HfO2 (amorphous, bare surface), reaction Ru(tmm)(CO)3 → RuC7H6O3* (in which its C bonds to the surface's O; Ru(tmm)(CO)3 = tricarbonyl(trimethylenemethane)ruthenium), in-plane cell area 1.19 nm², pressure of the gas 10 Pa | transition-state theory on r2SCAN+rVV10 (remark: this method missed its lab check on sticking probabilities; one patch of a glass that a learned potential made; the adsorbed molecule has a nearly broken bond; the product can fall back, so it assumes a further step that takes 1 s) | log10 of the net rate per site in s⁻¹ at 150 °C, ignoring competing reactions 1.6 | log10 of the net rate per site in s⁻¹ at 250 °C, ignoring competing reactions -1.5 | log10 of the net rate per site in s⁻¹ at 350 °C, ignoring competing reactions -3.7 | log10 of the net rate per site in s⁻¹ at 450 °C, ignoring competing reactions -5.3